Simulation summary

Q: What does hybrid DFT (HSE06) give for Z-phase TaCrN ((001) in-plane biaxial strain of +1.5%)?
A: The density of states within about 0.2 eV of the Fermi level is 0.286 states/eV per atom, the energy relative to the unstrained cell is 12.82 meV/atom and the mean in-plane stress, positive in tension is 12.09 GPa.

Q: What does hybrid DFT (HSE06) give for HfZr2TiN4 (Pmmm)?
A: The density of states within about 0.2 eV of the Fermi level is 0.262 states/eV per atom.

Q: What does DFT (r2SCAN) give for tetragonal FeNi3Al4 (P4/mmm) ((100) in-plane biaxial strain of -2.4%)?
A: The density of states within about 0.2 eV of the Fermi level is 0.556 states/eV per atom, the energy relative to the unstrained cell is 8.789 meV/atom and the mean in-plane stress, positive in tension is -4.810 GPa.

Task: estimate the AM05 result for CaIr3B (Pm-3m).
Answer: density of states within about 0.2 eV of the Fermi level 0.390 states/eV per atom

Q: What does DFT (r2SCAN) give for BaLaRu2Ge2 (P4mm)?
A: The density of states within about 0.2 eV of the Fermi level is 0.636 states/eV per atom, the Drude plasma energy (mean over directions) is 2.336 eV, the Drude plasma energy (in the basal plane) is 2.310 eV, the Drude plasma energy (along c) is 2.387 eV, the resistivity times mean free path, ρλ (mean over directions) is 27.52 10⁻¹⁶ Ω m² and the resistivity times mean free path, ρλ (in the basal plane) is 28.88 10⁻¹⁶ Ω m².

Q: What does hybrid DFT (HSE06) give for tetragonal IrCoNi2Si2 (P4mm) (using the IrPdNi2Si2 cell parameters) (remark: doubtful: the run may have ended in a false, metastable or unconverged electronic or spin state)?
A: The density of states within about 0.2 eV of the Fermi level is 0.206 states/eV per atom and the spin polarisation near the Fermi level is -45.84 %.

Task: estimate the PBEsol+U+SOC result for tetragonal EuCoGe3 (I4mm).
Answer: density of states within about 0.2 eV of the Fermi level 0.403 states/eV per atom, largest spin moment on one atom 6.638 μB and largest orbital moment on one atom, in size 0.088 μB

Q: What does DFT (PBEsol) give for trigonal MgScCuP2 (P3m1)?
A: The density of states within about 0.2 eV of the Fermi level is 0.089 states/eV per atom, the shear modulus (Hill average) is 43.97 GPa, the Young's modulus (Hill average) is 107.5 GPa, the elastic constant C11 is 176.9 GPa, the elastic constant C12 is 54.83 GPa and the elastic constant C13 is 38.66 GPa.

Task: estimate the hybrid DFT (HSE06) result for orthorhombic ScHf2N (Cmmm).
Answer: density of states within about 0.2 eV of the Fermi level 0.547 states/eV per atom, mean Fermi velocity 4.280 10⁵ m/s, shear modulus (Hill average) 55.72 GPa, Young's modulus (Hill average) 145.2 GPa, Poisson's ratio (Hill average) 0.303 and longitudinal speed of sound in a polycrystal 4.514 km/s

Q: What does vdW-DF3-opt1 give for tetragonal PtCu2Al (P4/mmm)?
A: The density of states within about 0.2 eV of the Fermi level is 0.392 states/eV per atom and the mean Fermi velocity is 6.498 10⁵ m/s.

Q: What does hybrid DFT (HSE06) give for tetragonal Ca2AgGa (P4/mmm)?
A: The density of states within about 0.2 eV of the Fermi level is 0.499 states/eV per atom.

Task: estimate the DFT-LDA result for hexagonal GaAg3 (P-6m2).
Answer: density of states within about 0.2 eV of the Fermi level 0.208 states/eV per atom

Q: What does hybrid DFT (HSE06) give for tetragonal MnTiNbAu (P4mm)?
A: The density of states within about 0.2 eV of the Fermi level is 0.541 states/eV per atom, the spin polarisation near the Fermi level is -18.75 % and the largest spin moment on one atom is 4.115 μB.

Task: estimate the r2SCAN+D4 result for tetragonal MgCuZnCdSe4 (I-4) (P = 6 GPa).
Answer: density of states within about 0.2 eV of the Fermi level 0.587 states/eV per atom

Q: What does hybrid DFT (HSE06) give for rhombohedral WTi2MoC4 (R3m)?
A: The density of states within about 0.2 eV of the Fermi level is 0.291 states/eV per atom.

Task: estimate the DFT (r2SCAN) result for Sc2GeSi2 (P4/mbm) (remark: doubtful).
Answer: density of states within about 0.2 eV of the Fermi level 0.392 states/eV per atom

Q: What does AM05 give for B2 WMo (Pm-3m)?
A: The density of states within about 0.2 eV of the Fermi level is 0.518 states/eV per atom, the mean Fermi velocity is 6.448 10⁵ m/s and the energy relative to the Cmmm structure is -10.78 meV/atom.

Q: What does r2SCAN+SOC give for Ta3Sb2 (R-3m) (on the lattice of Sc3Sb2)?
A: The density of states within about 0.2 eV of the Fermi level is 0.591 states/eV per atom.

Task: estimate the PBEsol+SOC result for tetragonal MgYCu2 (P4/mmm).
Answer: density of states within about 0.2 eV of the Fermi level 0.557 states/eV per atom

Q: What does hybrid DFT (HSE06) give for trigonal NbMo2RuN4 (P3m1)?
A: The density of states within about 0.2 eV of the Fermi level is 0.399 states/eV per atom.

Q: What does r2SCAN+rVV10 give for trigonal TiSeTe (P-3m1)?
A: The density of states within about 0.2 eV of the Fermi level is 0.406 states/eV per atom.

Task: estimate the hybrid DFT (HSE06) result for orthorhombic Li2Zn (Cmcm).
Answer: density of states within about 0.2 eV of the Fermi level 0.358 states/eV per atom

Q: What does MS2 give for orthorhombic Y2AlSi3 (Imm2)?
A: The density of states within about 0.2 eV of the Fermi level is 0.371 states/eV per atom.

Task: estimate the DFT (r2SCAN) result for rhombohedral BaZn2Al (R-3m).
Answer: density of states within about 0.2 eV of the Fermi level 0.606 states/eV per atom, mean Fermi velocity 5.299 10⁵ m/s, Drude plasma energy (mean over directions) 4.803 eV, Drude plasma energy (in the basal plane) 5.433 eV, Drude plasma energy (along c) 3.190 eV and resistivity times mean free path, ρλ (mean over directions) 13.93 10⁻¹⁶ Ω m²

Q: What does HISS give for hexagonal Ti5C2N3 (P-6m2)?
A: The density of states within about 0.2 eV of the Fermi level is 0.342 states/eV per atom.

Q: What does DFT (r2SCAN) give for tetragonal TaPd2Al (P4/mmm) ((001) in-plane biaxial strain of +2%)?
A: The density of states within about 0.2 eV of the Fermi level is 0.590 states/eV per atom, the mean Fermi velocity is 5.475 10⁵ m/s, the energy relative to the unstrained cell is 7.096 meV/atom and the mean in-plane stress, positive in tension is 3.544 GPa.

Task: estimate the LDA (VWN) result for cubic ZnLaYAl (F-43m).
Answer: density of states within about 0.2 eV of the Fermi level 0.902 states/eV per atom and mean Fermi velocity 2.732 10⁵ m/s

Task: estimate the hybrid DFT (HSE06) result for Ta2CSn (R-3m).
Answer: density of states within about 0.2 eV of the Fermi level 0.450 states/eV per atom and mean Fermi velocity 6.551 10⁵ m/s

Task: estimate the r2SCAN-L result for tetragonal CeNi2B2C (I4/mmm).
Answer: density of states within about 0.2 eV of the Fermi level 1.046 states/eV per atom

Task: estimate the DFT (PBEsol) result for tetragonal LuScZnIn (I4/mmm) ((110) in-plane biaxial strain of -1.5%).
Answer: density of states within about 0.2 eV of the Fermi level 0.704 states/eV per atom, energy relative to the unstrained cell 2.298 meV/atom and mean in-plane stress, positive in tension -1.264 GPa

Q: What does DFT (PBEsol) give for tetragonal TiPdNiAu (I-4m2)?
A: The density of states within about 0.2 eV of the Fermi level is 0.397 states/eV per atom, the mean Fermi velocity is 4.449 10⁵ m/s, the shear modulus (Hill average) is 77.47 GPa, the Young's modulus (Hill average) is 205.9 GPa, the elastic constant C11 is 254.5 GPa and the elastic constant C12 is 187.0 GPa.

Q: What does DFT (PBEsol) give for cubic NbRhCu4 (F-43m)?
A: The density of states within about 0.2 eV of the Fermi level is 0.331 states/eV per atom.